* Ti2VS6 (space group P-1): r2SCAN+rVV10 ΔE_f -1.34 eV per atom
* BaCa2LaAu (space group P4/mmm): r2SCAN ħω_p (intraband, unscreened) 2.50 eV, minimum Drude plasma frequency over polarization directions 2.33 eV, ħω of the lowest plasmon 3.93 eV, spectral width of the transmission window above the plasmon 0.00 eV, localised surface plasmon Q factor (−ε_1/ε_2) for 633 nm light 0.58, solar absorptance α_s (opaque) 40 %
* TlV(SeO4)2 (space group C2/m): r2SCAN m_e* 4.20 m0
* B82 Ni2In: r2SCAN hyperbolic spectral bandwidth Δ(ħω) 0.00 eV, interband ε_2 averaged over 800–2500 nm 41
* WCo2RuP4 (space group P-6m2): r2SCAN ħω_p (intraband, unscreened) 3.61 eV, minimum Drude plasma frequency over polarization directions 2.07 eV, ħω of the lowest plasmon 22.01 eV, localised surface plasmon Q factor (−ε_1/ε_2) for 633 nm light 0.13, solar absorptance α_s (opaque) 45 %, light transmittance τ_v of a 10 nm layer 28 %
* Mg4ZrTa3N8 (space group R-3m): r2SCAN absorptive part of the interband relative permittivity at 0.5 eV 16, absorptive part of the interband relative permittivity at 0.75 eV 3.3, absorptive part of the interband relative permittivity at 1 eV 1.1, absorptive part of the interband relative permittivity at 1.25 eV 0.51, absorptive part of the interband relative permittivity at 1.5 eV 0.24, absorptive part of the interband relative permittivity at 2 eV 0.17
* RhSbF6 (space group Fm-3m): r2SCAN elastic modulus c11 236 GPa, elastic modulus c12 22.6 GPa, elastic modulus c44 11.0 GPa
* Y4NiAg (space group F-43m): r2SCAN EFG tensor eigenvalue V_zz for Ni 7.37 ×10²¹ V/m², EFG asymmetry parameter η at the Ni site 0.00, magnitude of e²qQ/h at the Ni site 28.9 MHz, max. NQR freq. (Ni) 14.4 MHz, EFG tensor eigenvalue V_zz for Ag -0.61 ×10²¹ V/m², EFG asymmetry parameter η at the Ag site 0.00